crystal, case, functional, e²qQ/h for ⁶⁹Ga [MHz], Voronoi spin population of the atom [electrons]
GaN (gallium(III) nitride), "Ir_Ga, charge 0, spin 1, about Cs symmetry, nucleus: Ga with 4 N at 1.93 to 1.95 Å, 3.15 Å from the atom with the most spin, mean of 2 alike", r²SCAN on HSE06 geometries, -5.67, 0.017